Calculated properties

diamond cubic silicon in Fd-3m, substitutional Hf atom (HfSi) by r2SCAN -> minimum Hf–Si interatomic distance in charge state +2 2.58 Å, Hf displacement from the ideal lattice site, charge state +2 0.88 Å, minimum Hf–Si interatomic distance in charge state +1 2.55 Å, Hf displacement from the ideal lattice site, charge state +1 0.84 Å, minimum Hf–Si interatomic distance in charge state 0 2.51 Å, Hf displacement from the ideal lattice site, charge state 0 0.88 Å